Computed values

Q: What does PBEsol give for NaInH4 in R-3m?
A: The formation energy is 0.20 eV/atom.

Q: What does PBEsol give for vanadium dihydride in Fm-3m (cell parameters taken from TiH2)?
A: The largest spin moment on one atom is 0.000 μB, the Poisson's ratio (Hill average) is 0.196, the longitudinal speed of sound in a polycrystal is 6.914 km/s, the transverse speed of sound in a polycrystal is 4.252 km/s and the elastic Debye temperature is 730.8 K.

Task: estimate the PW91 result for Li2TaSbO6 in R3.
Answer: computed smallest direct gap 3.337 eV

Task: estimate the r²SCAN+rVV10 result for Li3Fe3TeO8 in R-3m (+1.6% strain along the [0001] axis, no transverse cell relaxation) (remark: doubtful).
Answer: density of states within about 0.4 eV of the Fermi level 0.235 states/eV per atom and spin polarisation near the Fermi level -99.98 %